First-principles data

At the r2SCAN meta-GGA level, Co substituting for Nb in LiNbO2 (P63/mmc) (25% Co) (remark: doubtful: the moment doesn't fit the electron count, so bands are partly filled on this k-mesh) shows a net spin magnetisation per cell of 3.724 μ_B and a maximum local spin moment of 2.881 μ_B.
At the HSE06 hybrid DFT level, rhombohedral YNiCuZn (R3m) shows a density of states within about 0.4 eV of the Fermi energy of 0.446 states/eV per atom.
At the HSE06 hybrid DFT level, trigonal Ni3Au2CuSn6 (P-31m) shows a theoretical energy band gap of 0.00 eV.
At the DFT (PBEsol) level, H substituting for O in Ni2SiO4 (Fd-3m) (3.12% H) shows a net spin magnetisation per cell of 31 μ_B and a maximum local spin moment of 1.581 μ_B.
According to DD-RSH-CAM+SOC, a neutral O vacancy (next to 1 Cd) in Ba2CdZnO2S2 (P3m1) (32-atom cell) has a theoretical largest Eg near the Fermi energy of 2.291 eV and a theoretical highest occupied to lowest unoccupied eigenvalue gap of 2.291 eV.
According to DFT (PBEsol), Mg2Si2PAs3 (P1) has a mean atomic volume of 22.7 Å³/atom.
At the r2SCAN+rVV10 level, an Y_Mg center in orthorhombic magnesium silicon nitride (Pna21) (1 in 8) shows a theoretical largest Eg near the Fermi energy of 3.941 eV and a theoretical highest occupied to lowest unoccupied eigenvalue gap of 0.094 eV. Experiment gives undoped MgSiN2 (Pna21) a band gap of 5.6 eV (X-ray emission and absorption).
At the MS-PBEl level, a Fe_Ir center in L12 TaIr3 (Pm-3m) (1 in 24) shows a density of states within about 0.4 eV of the Fermi energy of 0.417 states/eV per atom.